r2SCANh predicts that chalcopyrite CuBSe2 [#122] has a net moment of 0.00 μB/atom.
DFT (r2SCAN) predicts that LiSrOF [#62] has a volume of 13.0 Å³/atom.
r2SCAN+U predicts that CuFe3O6 [#146] has a largest atomic moment of 3.90 μB, a magnetisation of 0.35 T and a lead of parallel spins over the best other order of -257 meV per magnetic atom.
DFT (r2SCAN) gives SrTe2O7 [#19] an energy of formation of -1.51 eV/atom.